First-principles data

- a Si dangling bond (backed by two Si and one O) near the interface of HfO2 on Si(001), 0.4 Å into the Si from interface 1, the upper (001) face of Si against HfO2, total charge +1, reaction: Si-H + H on an anion → bare Si + H2: HISS (remark: one path at one site in one model; the end was held apart, and is no minimum; the same calculation in HSE06 missed its lab check) ΔE = E_final − E_initial 2.53 eV
- a regular Si-O bond near the interface of amorphous SiO2 on amorphous InGaZnO4 (model 2), 0.8 Å into the amorphous SiO2 from interface 2, total charge 0, reaction: Si-O + H2O → Si-OH + H-O: r2SCAN (remark: one path at one site in one model; an end point may not be fully relaxed; the path dips below its end; not checked against measurements) ΔE = E_final − E_initial 0.92 eV